DFT results

crystal	space group	method	result
TiNbAl2	P4/mmm	r²SCAN	average Bader charge of Ti 1.01 e; average Bader charge of Nb -0.31 e; average Bader charge of Al -0.35 e
K2CeCuCl8	P-1	r2SCAN+U+rVV10	average Bader charge of K 0.87 e; average Bader charge of Ce 2.22 e; average Bader charge of Cu 1.01 e; average Bader charge of Cl -0.62 e
CoPd5As	P4/mmm	r²SCAN	average Bader charge of Co 0.64 e; average Bader charge of Pd -0.17 e; average Bader charge of As 0.20 e
Er2Te4O11	C2/c	r²SCAN	average Bader charge of Er 2.29 e; average Bader charge of Te 2.36 e; average Bader charge of O -1.28 e
La3Rh3Sn	Cmcm	r²SCAN	average Bader charge of La 1.31 e; average Bader charge of Rh -1.19 e; average Bader charge of Sn -0.38 e
AgAu3Si	Amm2	r²SCAN	average Bader charge of Ag 0.23 e; average Bader charge of Au -0.45 e; average Bader charge of Si 1.11 e
chromic sulfide	P-1	r²SCAN	average Bader charge of Cr 1.39 e; average Bader charge of S -0.93 e
C13H4O2S5	P-1	r2SCAN+rVV10	average Bader charge of C 0.02 e; average Bader charge of H 0.09 e; average Bader charge of O -1.15 e; average Bader charge of S 0.32 e
HfZrTiPd4As4	Pm	r²SCAN	average Bader charge of Hf 1.74 e; average Bader charge of Zr 1.73 e; average Bader charge of Ti 1.45 e; average Bader charge of Pd -0.45 e; average Bader charge of As -0.78 e
BiHg2I2	P-1	r2SCAN+rVV10	average Bader charge of Bi 0.52 e; average Bader charge of Hg 0.13 e; average Bader charge of I -0.39 e
Rb3Ag2F6	I4/mmm	r²SCAN	average Bader charge of Rb 0.90 e; average Bader charge of Ag 0.97 e; average Bader charge of F -0.77 e
La2Ni4PdSb3	P-4m2	r²SCAN	average Bader charge of La 1.56 e; average Bader charge of Ni -0.34 e; average Bader charge of Pd -0.59 e; average Bader charge of Sb -0.40 e